Computed values

Crystal; Case; Theory; Remark; Result
amorphous In-Ga-Zn-O (In:Ga:Zn = 3:1:1); "O atom (bonded to 2 In and 1 Zn; 3.71 Å from the defect) at an O vacancy holding one H (charge +1; as H on metal; the missing O was bonded to 2 In and 1 Zn; nearest metals In at 1.9 Å, In at 2.2 Å, Zn at 3.0 Å, Ga at 3.2 Å and In at 3.7 Å)"; LAK on r²SCAN geometries; "such values missed their lab check; a learned potential made the glass; includes a lasting rearrangement of the glass"; ¹⁷O quadrupolar coupling constant C_Q 4.09 MHz
amorphous In-Ga-Zn-O (In:Ga:Zn = 10:1:1); O atom (neighbours Ga at 1.86 Å (which has 4 O), In at 2.15 Å (6 O), In at 2.20 Å (6 O), In at 2.32 Å (7 O)), quenched, defect-free, sample ID 1; r²SCAN ΔSCF; "not checked against measurements; a learned potential made the glass"; O 1s core-level binding energy shift relative to the O average in the defect-free film -0.10 eV